{"compound": "monoclinic BaPt4As6(010) slab", "space_group": "C2/c", "method": "r2SCAN", "γ_surf [J m-2]": 1.17}
{"compound": "orthorhombic Cs2TeO4", "space_group": "Pnma", "method": "HSE06+D3", "magnetic moment per atom [μB per atom]": 0.00}
{"compound": "NbSn", "space_group": "P63/mmc", "system": "(10-11) surface", "method": "r2SCAN", "remark": "perhaps lowered by a distortion", "γ_surf [J m-2]": 0.27}
{"compound": "Y3Si2", "space_group": "P4/mbm", "system": "(110) surface", "method": "r2SCAN", "γ_surf [J m-2]": 1.36}
{"compound": "hexagonal ScFe6Sn6(0001) slab", "space_group": "P6/mmm", "method": "RPBE", "oxygen adsorption energy calculated with the RPBE functional [eV]": 0.26, "E_ads of CO (RPBE) [eV]": -0.82, "ΔE_O* − ΔE_CO* from RPBE [eV]": 1.08}
{"compound": "monoclinic Ca2Nd2NiMnO8", "space_group": "P21", "method": "r2SCAN", "remark": "4f levels left out", "computed energy band gap [eV]": 1.61}
{"compound": "rhombohedral La2Ni3Ge", "space_group": "R-3m", "method": "r2SCAN", "volume per atom [Å³/atom]": 17.4}
{"compound": "NaAuSn", "space_group": "Imm2", "method": "r2SCAN", "shear modulus [GPa]": 17, "elastic modulus [GPa]": 45}
{"compound": "tetragonal La2InO2(001) slab", "space_group": "I4/mmm", "method": "r2SCAN", "adsorption energy of intact H2 (r²SCAN) [eV]": -0.16}
{"compound": "cubic Zn4Te3Se(110) slab", "space_group": "P-43m", "method": "r2SCAN", "γ_surf [J m-2]": 0.32}
{"compound": "Ca2PdIn8", "space_group": "P4/mmm", "method": "BEEF-vdW", "calculated density [g cm⁻³]": 6.36, "formation energy ΔE_cp relative to the most competing phases [meV per atom]": 0, "DOS at E_F [per eV per atom]": 0.45}
{"compound": "L12 Mn3Sb(100) slab", "space_group": "Pm-3m", "method": "r2SCAN", "γ_surf [J m-2]": 1.08}
{"compound": "wurtzite-stannite Ag2HgSnSe4(110) slab", "method": "r2SCAN+rVV10", "γ_surf [J m-2]": 0.29}
{"compound": "monoclinic Na3Fe3TiO8", "space_group": "P2/m", "method": "r2SCAN+U", "shear modulus [GPa]": 66, "elastic modulus [GPa]": 165}
{"compound": "Cu2MnSnTe4", "space_group": "I-42m", "method": "r2SCAN", "bulk modulus [GPa]": 48}
{"compound": "rhombohedral Ba2Fe2O7", "space_group": "R3m", "method": "r2SCAN", "ΔH_f [eV per atom]": -1.68}